First-principles data

Calculations on CuIn3Sr(100) (I4mm) (4.5 Å film) with optPBE-vdW yield a calculated VBM–CBM gap of 0.00 eV.